Q: What does r²SCAN give for an O atom (bonded to 3 Ga; 2.90 Å from the defect) at interstitial H (charge -1; as a hydroxyl; nearest metals Ga at 2.5 Å, Zn at 2.5 Å, Ga at 2.5 Å, Ga at 2.5 Å and Ga at 2.7 Å) in amorphous In-Ga-Zn oxide (In:Ga:Zn = 1:4:1) (remark: such values missed their lab check; a learned potential made the glass; metals trap two of the electrons, and in HSE06 such forms are almost never as stable as charge +1; includes a lasting rearrangement of the glass)?
A: The ¹⁷O quadrupolar coupling constant C_Q is -3.71 MHz and the EFG tensor asymmetry is 0.89.

Q: What does HSE06 on r2SCAN geometries give for an H atom (neighbours In at 1.79 Å (which has 4 O); nearest O at 2.47 and 2.52 Å) at an O vacancy with one H 2.7 Å away (charge -1; as H on metal; the missing O was bonded to 2 In and 2 Zn; the metals nearest to the vacant site are In at 1.7 Å, Zn at 1.9 Å, In at 2.0 Å, Zn at 2.7 Å and Ga at 3.6 Å) in amorphous In-Ga-Zn oxide (In:Ga:Zn = 5:1:6) (remark: such values missed their lab check, which had only other elements; a learned potential made the glass; it may ionize in a larger cell; metals trap two of the electrons, and in HSE06 such forms are almost never as stable as charge +1)?
A: The nuclear quadrupole coupling constant C_Q of ²H is 0.044 MHz and the EFG tensor asymmetry is 0.13.

Task: estimate the rev-vdW-DF2 result for the surface dissociation step CH₃CHCH₂* + * → CH₃CCH₂* + H* on Si/Ti-terminated Ti₅Si₃(0001) (remark: the program warned about an electronic state).
Answer: r(C···H) of the scissile bond in the transition structure 1.35 Å, magnitude of the imaginary frequency at the transition state in the rigid-slab approximation 488 cm⁻¹, net Bader charge of the adsorbate at the transition state -1.31 e and zero-point energy correction to the forward activation energy -0.14 eV

Task: estimate the GGA-PBEsol result for chlorine diffusion along the coincidence-site-lattice interface between iridium (111) and titanium-terminated TiN(111) (near-coincidence 16:13 cell, rotated through 13.9°, TiN layer under 0.8% and 0.8% in-plane strain) (remark: the same calculation in r2SCAN missed its lab check; an idealized interface).
Answer: diffusion activation energy along [-101], including any defect formation 3.97 eV, diffusion activation energy along [1-21], including any defect formation 3.97 eV, change in diffusion activation energy from bulk to boundary (direction of lowest activation energy) 0.50 eV and activation energy in the easiest direction minus the bulk value, plus the segregation energy -1.59 eV

Q: What does transition-state theory on PBEsol with r2SCAN+rVV10's prefactor give for a single Ir adatom at a B-type step on Ir(111) with Sn in every other edge site (remark: the same calculation in r2SCAN+rVV10 missed its lab check on barriers; the adatom is metastable, as it's lower once it enters or rearranges the surface; the added element's arrangement is assumed)?
A: The adatom jump rate per path on the terrace at 25 °C is 5.6e+06 s⁻¹, the adatom jump rate per path on the terrace at 100 °C is 7.4e+07 s⁻¹, the adatom jump rate per path on the terrace at 250 °C is 1.4e+09 s⁻¹ and the adatom jump rate per path on the terrace at 400 °C is 7.2e+09 s⁻¹.

Q: What does LAK + Landauer transport give for the W-doped Σ9 (114)[1-10] symmetric tilt grain boundary in fcc Rh (substitutional at Rh site, 0.82 solute atoms/nm²) (remark: the same calculation in r2SCAN missed its lab check on pure metals' clean boundaries; may not be converged)?
A: The solute-induced increase in specific grain boundary resistance is 0.023 fΩ m², the resistance-area product is 0.422 fΩ m², the mean reflection coefficient for electrons is 50.2 % and the G/A (Landauer) is 1.191 ×10¹⁵ S/m².

Q: What does PBEsol ΔSCF on r2SCAN geometries give for a Li dopant on a Zn site in ZnSe (charge -1, atom: Se with 3 Zn at 2.41 Å and 1 Li at 2.47 Å, 2.5 Å from the defect) (remark: such values missed their lab check, which had only other elements)?
A: The Se 3d BE shift vs. pristine crystal is -0.68 eV.

Q: What does PW6B95-D3(BJ)//ωB97X-D3(BJ) (ωB97X-V for some structures) give for the product complex (PC) for the ligand exchange WH₂Cl₃(g) + AlH₃(g) → WH₃Cl₂(g) + AlH₂Cl(g) (doublet state) (remark: not checked against measurements; a structure keeps a stray imaginary mode; strong spin-orbit coupling is left out)?
A: The enthalpy minus the summed enthalpies of the isolated reactants, all at 298 K is -191.7 kJ mol⁻¹.

Task: estimate the optB88-vdW//rev-vdW-DF2 result for MoF₅* → MoF₄* + F* on Mo(110) precovered with 10.7 O/nm² (supercell area of 1.12 nm²) (remark: the same calculation in rev-vdW-DF2 missed its lab check on clean surfaces' barriers; the layer rearranges into a higher form than its reference, and a lower one may exist; an adsorbed state may be short-lived; it may split as it lands; the layer has a lower arrangement that the search missed; the barrier may be too high, as the path starts above the reactants' lowest state).
Answer: activation energy (Ea) relative to the adsorbed reactant state 1.01 eV

Task: estimate the HSE06 on r2SCAN geometries result for an O atom (bonded to 3 In at 2.06 to 2.16 Å) in amorphous phase of In-Ga-Zn-O with 2:1:2 cation stoichiometry (undefected host, quenched structure no. 7) (remark: such values missed their lab check; a learned potential made the glass).
Answer: ¹⁷O quadrupolar coupling constant C_Q 4.32 MHz

Task: estimate the HSE06 result for O on N's site beside O on N's site in free-standing monolayer h-BN (remark: depends on the cell's size; a lower bound, as the guest's own compounds aren't counted; not checked against measurements).
Answer: E_f (q = 0, B-rich, μ_O from O₂ gas) -4.46 eV and E_f (q = 0, N-rich, μ_O from O₂ gas) 0.88 eV

Q: What does LDA give for a bilayer of GaSe-type Ga2SSe (S-Ga-Ga-Se from the bottom) on ZrS2 in AbC BccB stacking (site order bottom to top, uppercase = anion, coherently strained layers) (remark: not checked against measurements)?
A: The energy relative to AbC AbbA stacking is 25.16 meV per unit cell, the interlayer separation measured between the facing planes of atoms is 2.984 Å, the out-of-plane potential difference (top minus bottom, in vacuum) is 262.9 mV, the rigid-layer shear mode frequency is 12.8 cm⁻¹ and the interlayer breathing mode of rigid layers is 33.8 cm⁻¹.

Q: What does r2SCAN+rVV10 give for wurtzite-structure AlN containing 16.7 at.% zinc and 16.7 at.% zirconium relative to total cations ((0001) film, 0% biaxial strain, one Al₃₂Zn₈Zr₈N₄₈ SQS, lowest-barrier unconstrained switching path found, 48 f.u.) (remark: not checked against measurements)?
A: The ferroelectric switching barrier is 73.3 meV per formula unit.

Task: estimate the rev-vdW-DF2 result for an ordered monolayer of the carboxylic acid C5H10O2 (R-COOH → RCOO* + ½ H2, R = butyl) on unmodified TiC (100) surface (areal density 3.57 nm⁻², 1-molecule supercell) (remark: not checked against measurements).
Answer: monolayer formation energy per molecule from the uncoated substrate and the vapor (negative values favorable) -1.31 eV, area-normalised energy of reaction between the uncoated substrate and the vapour (negative when exothermic) -4.7 eV/nm² and work function of the bare surface 4.68 eV

Q: What does r2SCAN ΔSCF on r2SCAN+rVV10 geometries give for a surface Cu atom (bonded to 7 Cu, and to Cl of the adsorbate; 0.1 Å above the adsorbate-free surface's top heavy atom; one of 2 alike) beside the adsorbed product of the step MoO2Cl2 → MoO2Cl* + Cl* on bare (110)-oriented copper surface (0.93 nm⁻² coverage) (remark: its lab check passed, but had no case like this; not fully relaxed in its magnetic state; the product may have lower forms)?
A: The Cu 2p3/2 BE (vs. EF, one-point calibration to experiment) is 932.40 eV, the binding energy offset of the copper 2p3/2 photoemission peak from the substrate's own peak is -0.40 eV, the initial-state term of ΔEB(Cu 2p3/2) relative to the substrate line is -0.56 eV and the relaxation contribution to the Cu 2p3/2 chemical shift with respect to the substrate peak is 0.16 eV.

Task: estimate the r²SCAN result for an In atom (neighbours O at 2.09, 2.13, 2.13, 2.16, 2.41 and 2.62 Å; nearest metal In at 3.06 Å; 2.49 Å from the defect) at an O vacancy (charge +2; the missing O was bonded to 4 In; nearest metals In at 2.3 Å, In at 2.5 Å, In at 2.5 Å, In at 2.7 Å and In at 3.7 Å) in non-crystalline In₂O₃ (remark: not checked against measurements; a learned potential made the glass; without the cell's charged background, about 0.2 eV higher per unit of positive charge; with the core hole its sign may differ).
Answer: initial-state ΔBE(In 1s) vs. the In mean in the defect-free film 0.51 eV and initial-state In 1s core-level shift (CLS) from the same atom's binding energy in the pristine structure 0.54 eV

Q: What does rev-vdW-DF2 give for a single N adatom on bare InP(110) (remark: the same calculation in r2SCAN+rVV10 missed its lab check on barriers; a lower site may have been missed; the adatom is metastable, as it's lower once it enters or rearranges the surface; it may sink or react before it hops)?
A: The hopping barrier along the easiest diffusion direction is 1.129 eV and the adatom migration barrier for hopping in the second most favourable direction is 2.362 eV.

Task: estimate the HSE06 result for a Ga vacancy near the interface of SiO2 on the polar faces of Al0.25Ga0.75N (5.8 Å into the Al0.25Ga0.75N from interface 1, the metal face, (0001), of Al0.25Ga0.75N against SiO2, at a site bonded to 4 N) (remark: one site in one model; the defect moves or rebonds away from this site).
Answer: net spin magnetic moment in charge state +4 1 μ_B, shortest N···N separation across the vacancy, charge state +4 1.26 Å and maximum Hirshfeld spin moment on a single atom (N), charge state +4 0.76 μ_B

Task: estimate the r2SCAN+rVV10 result for the band of the torsion of CH3 bonded to N (mixed with the skeletal bend at Hf bonded to three N and O; rock of CH3 bonded to N; 2 modes per cell) at the reacting site after the step Zn-O-H* + Hf(NMe2)4 → Zn-O-Hf(NMe2)3* + HNMe2 (earlier: ZnMe2 binds at O-H and loses Me as CH4, then H2O replaces the grafted group's Me with OH, releasing CH4) on α-cristobalite SiO₂(101) surface with 4.9 single silanol groups per nm² (1.6 nm² surface cell) (remark: such values missed their lab check in r2SCAN+rVV10; the product may have lower forms).
Answer: harmonic frequency ω of the band's lowest-frequency mode 324 cm⁻¹ and harmonic frequency ω of the band's highest-frequency mode 334 cm⁻¹

Q: What does ωB97M-V/SMD//B3LYP-D4 give for the aqueous cleavage of the Ga-N bond of GaCl2(H2O)-NHGa(OH)2(H2O) (a cluster model of GaN) by HF2⁻ (3 further explicit waters, etchant at 1 mol/L, a path on which the metal first binds the new group) (remark: this method missed its lab check; includes the metal's uptake of water; the metal may hold too few waters; forms with a further bridge, which can be much lower, were left out)?
A: The relative Gibbs energy of the post-reaction complex (25 °C, separated reactants as zero) is -43.2 kJ mol⁻¹.

Q: What does rev-vdW-DF2 give for the reaction of gaseous TiI₄ with 6 SiHCl₃(g) to give solid TiSi₂, 4 SiCl₃I(g) and 6 HCl(g) (remark: this method missed its lab check, putting depositions too far uphill)?
A: The electronic contribution to the reaction energy is 4.92 eV, the free energy change of the reaction at 200 °C, 1 bar of each gas is 3.14 eV, the free energy change of the reaction at 300 °C, 1 bar of each gas is 2.79 eV and the free energy change of the reaction at 400 °C, 1 bar of each gas is 2.44 eV.

Task: estimate the GGA-PBEsol result for the band of the twist of NH2 bonded to Hf and Si (one mode per cell) at the reacting site after the step N-H* + Hf(NEtMe)4 → N-Hf(NEtMe)3* + HNEtMe on Si(100)-(2×1), with one NH2 and one H on each dimer, and every NH2 on the same side of the row (1.2 nm² cell) (remark: the product may have lower forms).
Answer: harmonic frequency 905 cm⁻¹

Q: What does r2SCAN+rVV10 give for polar orthorhombic (Pca21) Hf₀.₅Zr₀.₅O₂ with La on 6.25% of the cation sites and W on 3.12% of the cation sites (σ = 0, single SQS configuration, Zr₁₅Hf₁₄La₂WO₆₄) (remark: not checked against measurements)?
A: The direction-averaged optical permittivity is 4.95.

Task: estimate the RPBE//r2SCAN+rVV10 result for a neutral As atom on Si's site in clean Si(001)-2×1, with its top layer of Ge (2.36 nm² cell) (remark: r2SCAN+rVV10 missed its lab check; may include the trapping of the dopant's carrier; the reference's carrier lies at the surface, so it depends on that one's depth).
Answer: segregation energy to the 2nd atomic layer from the 9th (negative = energetically favored) -0.58 eV

Task: estimate the r²SCAN result for Au diffusion by exchange with a vacancy in RhSi (space group Pnma, #62) (at a Rh lattice site with a paired Rh vacancy, cell axes ordered b < a < c).
Answer: net atomic charge of Au from Bader analysis, lowest-energy state -1.03 e, magnetic moment of Au in the lowest-energy state 0 μ_B, ground-state relaxation volume 0.0 Å^3, shortest Au-Si distance in the lowest-energy state 2.45 Å and shortest Au-Rh distance in the lowest-energy state 2.89 Å

Task: estimate the RPBE at r2SCAN's lattice result for a pair made of a N dopant on a P site and a missing P atom in GaP (charge -1, C1 symmetry, local vibrational mode: the 2nd highest of 3).
Answer: harmonic wavenumber for a supercell of 64 lattice sites with single-k-point sampling 482 cm⁻¹

Q: What does HISS + transition-state theory with r2SCAN prefactors give for H interstitial in amorphous In-Ga-O (In:Ga = 2:1) (site-averaged value) (remark: a learned potential made the glass; not checked against measurements; in r2SCAN it would probably ionise first at some sites; leaves out hops that are too fast for the theory, which lowers the mean)?
A: The log10(k/s⁻¹) of the lowest-barrier metal-to-metal H hop at 400 °C, q = -1 is 6.9.

Task: estimate the ωB97M-V//ωB97X-D3(BJ) result for the gas-phase dissociation Cu(nacnac)(SMe2) → Cu(nacnac) + Me2S (nacnac: N,N'-dimethyl-2,4-pentanediiminato) (remark: not checked against measurements).
Answer: dissociation energy at 0 K 0.94 eV

Task: estimate the r2SCAN+rVV10 result for P42/nmc-phase Hf₀.₅Zr₀.₅O₂ whose cation sites are 12.5% Ta and whose anion sites are 6.25% N (σ = 0, single SQS configuration, Hf₁₄Zr₁₄Ta₄O₆₀N₄) (remark: this method missed its lab check; the tetragonal cell is distorted, and is tetragonal only on average; the atoms moved further after the cell was relaxed, which leaves some stress).
Answer: average clamped static dielectric constant 46.7, smallest principal static relative permittivity, strain-clamped 20.2, intermediate principal component of the static permittivity tensor (clamped) 55.3 and largest principal static dielectric constant at fixed strain 64.7

Task: estimate the r²SCAN result for an extra Zr atom in hydrogenated amorphous silicon nitride (SiN:H) with 20% H (mean over cells' lowest sites) (remark: not checked against measurements; the glass is a bond-switching model; the guest binds to a flaw of the glass in some cells).
Answer: transition level ε(0/2+) measured from the VBM 1.55 eV

Q: What does r2SCAN+rVV10 give for an O atom (bonded to C; accepting 3 H bonds from O) of intact adsorbed hexafluoroacetylacetone (enol) on hydroxylated hexagonal La₂O₃(0001) (10.0 OH/nm²) (0.83 nm⁻² coverage) (remark: one of several forms of this termination; the surface is metastable, as it has a lower form; a bond of the surface opens)?
A: The interatomic distance between bonded O and C atoms is 1.30 Å, the shortest H-bond length H···A (accepted from O) is 1.66 Å and the z coordinate relative to the highest non-hydrogen atom of the slab without adsorbate is 1.6 Å.

Q: What does r²SCAN give for a Zn atom (bonded to 4 O; 2.42 Å from the defect) at interstitial H (charge +1; as a hydroxyl; nearest metals Ga at 2.3 Å, Zn at 2.4 Å, Zn at 2.5 Å, Zn at 2.7 Å and Ga at 2.9 Å) in amorphous phase of In-Ga-Zn-O with 1:3:2 cation stoichiometry (remark: such values missed their lab check; a learned potential made the glass; includes a lasting rearrangement of the glass)?
A: The electric quadrupole interaction constant C_Q(⁶⁷Zn) is 15.3 MHz and the EFG tensor asymmetry is 0.56.